crystal	case	method	remark	O K-edge onset energy (σ = 0.25 Mb) [eV]	centroid energy of the O K-edge absorption spectrum between 528 and 548 eV [eV]	position of the 1st of 3 absorption peaks at the O K edge [eV]	O K-edge photoabsorption peak location (no. 2 of 3) [eV]	O K-edge absorption peak energy (3rd of 3 peaks) [eV]
low-density non-crystalline InGaZnO<sub>4</sub> (mass density 5.53 g/cm³)	O atom (neighbours Ga at 1.89 Å (which has 4 O), Ga at 1.92 Å (5 O), Ga at 2.05 Å (5 O), Ga at 2.07 Å (6 O)), defect-free, quenched sample 7, 1 eV broadening, energy scale calibrated to ZnO's measured peak	r2SCAN with half a core hole	such values missed their lab check; a learned potential made the glass	533.55	539.54	536.7	540.1	542.6